Computed values

Bi1 Cd1 Pu1 Sb1 [Pmmm, orthorhombic] by r²SCAN+rVV10 -> Cd–Bi nearest-neighbor distance 3.24 Å, Pu–Sb nearest-neighbor distance 3.24 Å
B2 Rh5 Sc2 Si1 [P4/mbm, tetragonal] by r2SCAN meta-GGA -> Rh–B nearest-neighbor distance 2.21 Å, Rh–Si nearest-neighbor distance 2.56 Å, Sc–B nearest-neighbor distance 2.59 Å
As4 Mo1 [C2/c, monoclinic] by r2SCAN meta-GGA -> first-neighbor distance r(As–As) 2.43 Å, Mo–As nearest-neighbor distance 2.48 Å
Y2Ni2Sb [P4/mbm] by r2SCAN meta-GGA -> first-neighbor distance r(Ni–Ni) 2.39 Å, Ni–Sb nearest-neighbor distance 2.82 Å, Y–Ni nearest-neighbor distance 2.84 Å